First-principles data

Compound  Symmetry  System  Method  Remark  Result
quartz (silica)  P3₂21  Se_O center, charge +1, spin 1/2, about C1 symmetry, nucleus: O with 2 Si at 1.62 Å, 3.12 Å from the atom with the most spin  HSE  -  net p spin on the atom (in its PAW sphere) 0.018 electrons
amorphous InGaZnO₄  -  O atom (neighbours Ga at 1.90 Å (which has 4 O), Zn at 2.05 Å (4 O), In at 2.16 Å (5 O), In at 2.30 Å (6 O)), no defects, quench #3, broadening = 1 eV, energy calibrated to expt. ZnO peak  r2SCAN with a full core hole  not checked against measurements; a learned potential made the glass  peak cross-section of the O K-edge absorption (1st of 3 peaks) 1.30 Mb; peak cross-section of the O K-edge absorption (2nd of 3 peaks) 0.88 Mb; peak cross-section of the O K-edge absorption (3rd of 3 peaks) 0.38 Mb